Simulation summary

At the PBEsol at r2SCAN's lattice level, the O–Ga complex (O_i–Ga_Si) in zinc-blende SiGe (an ordered alloy, charge -1, Cs symmetry, local vibrational mode: the 2nd highest of 3) shows a harmonic mode frequency ω (64-site supercell, Brillouin zone sampled at one point) of 487 cm-1.